Computed values

rev-vdW-DF2//r2SCAN+rVV10 gives the reaction O-[C3H9Si]* + Mn(iPr-amd)2 → O-Mn(iPr-amd)* + [C3H9Si]iPr-amd (Mn(iPr-amd)2 = bis(N,N'-diisopropylacetamidinato)manganese) at a full inhibitor layer of (dimethylamino)trimethylsilane (bound by SiMe3(NMe2) + H* → SiC3H9* + C2H7N; 2.8 per nm²), less one molecule per cell, on a-SiO2 with a surface OH coverage of 4.1 per nm² (lateral cell area: 1.45 nm²) (remark: not checked against measurements; one patch of a glass that a learned potential made; the slab has a lower form) a reaction energy with the products still adsorbed, referenced to the separated reactants of 0.69 eV and a reaction energy from the separated reactants to the separated products of 0.71 eV.
r2SCAN+rVV10 gives the reaction Ru(tmm)(CO)3 → Ru(tmm)(CO)2* + CO (Ru(tmm)(CO)3 = tricarbonyl(trimethylenemethane)ruthenium) at a full inhibitor layer of pinacolborane (bound by HBpin + H* → BC6H12O2* + H2; 1.7 per nm²) on a-Si3N4 surface bearing 4.3 NH2 groups and 4.3 NH groups per nm² (lateral cell area: 1.16 nm²) (remark: not checked against measurements; a spectator ligand has slipped on or left its metal; its edge-sharing tetrahedra may be unusually reactive; one patch of a glass that a learned potential made; the slab has a lower form) a reaction energy with the products still adsorbed, referenced to the separated reactants of 1.67 eV and a reaction energy from the separated reactants to the separated products of 1.87 eV.